Computed values

PBEsol run on hexagonal FeGe, spin-restricted finished: lattice constant a = 4.944 Å, lattice constant c = 3.880 Å, density = 7.792 g/cm³, mean distance to the nearest neighbour = 2.419 Å; vs measured: FeGe (hexagonal B35 (CoSn type), P6/mmm): a = 5.002, c = 4.055 Å
PBEsol run on rock-salt CHf finished: lattice constant a = 4.616 Å, density = 12.86 g/cm³, mean distance to the nearest neighbour = 2.308 Å, shortest distance from Hf to its first shell of neighbours = 2.308 Å, longest distance from Hf to its first shell of neighbours = 2.308 Å; vs measured: a = 4.65 Å (fcc), density 12.3 g/cm³ (cubic, 293 K)